DFT results

At the DFT (r2SCAN) level, BaTi2O5 (space group Pnma) (+0.75% biaxial strain in the (100) plane) shows an energy relative to the unstrained cell of 0.881 meV/atom and a mean in-plane stress, positive in tension of 1.511 GPa.
According to DFT (PBEsol), orthorhombic UPt (space group Cmcm, no. 63) (+2.4% biaxial strain in the (001) plane) has a density of states within about 0.2 eV of the Fermi level of 2.175 states/eV per atom, a mean Fermi velocity of 1.441 10⁵ m/s, a spin polarisation near the Fermi level of 31.86 %, an energy relative to the unstrained cell of 14.14 meV/atom and a mean in-plane stress, positive in tension of 4.521 GPa.
At the hybrid DFT (HSE06) level, orthorhombic Pb$_3$SnS$_4$ (space group Pmn2$_1$, no. 31) shows an energy of formation of -0.5 eV per atom.
At the hybrid DFT (HSE06) level, hexagonal Sc$_2$Hf$_3$Fe (space group P6$_3$/mmc, no. 194) shows a calculated band gap of 0.0 eV.
At the MACE-MPA-0 (machine-learned potential) level, YReNi4 (space group F-43m) shows an energy of formation of 0.0 eV per atom.
According to hybrid DFT (HSE06), TlCuTiS3 (space group P21/m) has a mean distance from the S site to its first shell of neighbours of 2.405 Å.
According to TASK, Ca3SO6 (space group R-3) (on the lattice of Ca3SeO6) has a mean electron mass of 0.99 electron masses.
According to PET-OMat-S (machine-learned potential), rhombohedral Ga$_{13}$C$_2$ (space group R$\bar{3}$m, no. 166) (remark: without LO-TO splitting) has a top optical phonon of 679 cm⁻¹.
According to GW (G0W0 from r2SCAN), rhombohedral Cd$_2$InBiO$_6$ (space group R3, no. 146) has a calculated smallest direct gap of 1.181 eV.
According to DFT (r2SCAN), MnFe5Ni2 (space group I4/mmm) has a volume of 12 Å³ per atom.
At the PET-OMat-S (machine-learned potential) level, Mn16GaGe (space group C2/m) shows a volume of 11 Å³ per atom.
At the SevenNet-0 (machine-learned potential) level, Sr4Al5Si (space group Amm2) shows a volume of 30 Å³ per atom.
At the DFT (PBEsol) level, Ca2Bi2O7 (space group C2/m) shows a median energy of the optical transitions of 4.433 eV.
At the DFT (r2SCAN) level, Y3CoAl3Si2 (space group P-62m) (+1.5% shear strain between [0001] and [1-100]) shows a mean distance to the nearest neighbour of 2.679 Å, a shortest distance from Co to its first shell of neighbours of 2.586 Å and a longest distance from Co to its first shell of neighbours of 2.775 Å.
At the DFT (r2SCAN) level, tetragonal Ag$_8$Cd (space group I4/mmm, no. 139) shows a density of 10.23 g/cm³, a mean distance to the nearest neighbour of 2.901 Å, a lattice constant a of 8.766 Å, a lattice constant c of 4.119 Å and a mean distance from the Cd site to its 12 nearest neighbours of 2.930 Å.
At the PBEsol+DMFT level, tetragonal La$_2$Rh$_4$FeBi$_3$ (space group P$\bar{4}$m2, no. 115) (remark: not the ground state) shows a largest lasting moment of a d shell in the paramagnet of 2.759 μB and a largest instantaneous moment of a d shell of 2.905 μB.
At the DFT (r2SCAN) level, orthorhombic CuZn$_5$ (space group Cmmm, no. 65) shows a density of states within about 0.2 eV of the Fermi level of 0.281 states/eV per atom.
At the DFT (r2SCAN) level, tetragonal MnFeNi$_4$Ga$_2$ (space group P4/mmm, no. 123) (+3% uniaxial strain along [001]) shows a mean transverse strain of -1.278 %.
According to rSCAN, cubic Ca$_3$GeO$_5$ (space group P$\bar{4}$3m, no. 215) has a hole mass (harmonic mean over directions) of 2.186 m_e.
According to rSCAN, orthorhombic Ba$_2$BiTaO$_6$ (space group Pmm2, no. 25) (-3% uniaxial strain along [010]) (remark: doubtful) has a mean electron mass of 1.26 electron masses.
At the DFT (r2SCAN) level, CaFeOTe (space group P21/m) (-2% biaxial strain in the (001) plane) shows a largest spin moment on one atom of 3.401 μB, an energy relative to the unstrained cell of 7.539 meV/atom and a mean in-plane stress, positive in tension of -2.966 GPa.
At the HISS level, orthorhombic Mg$_3$PbH$_2$ (space group Cmcm, no. 63) shows a shear modulus (Hill average) of 27.85 GPa, a Young's modulus (Hill average) of 70.50 GPa, a Poisson's ratio (Hill average) of 0.266, a longitudinal speed of sound in a polycrystal of 4.229 km/s, a transverse speed of sound in a polycrystal of 2.389 km/s and an elastic Debye temperature of 314.0 K.
According to HISS, C16H6F4N2O2 (space group P21/c) (at 4 GPa) has a calculated smallest direct gap of 1.893 eV.
According to DFT (r2SCAN), Ca2AlBiO6 (space group Fm-3m) has a volume of 12 Å³ per atom.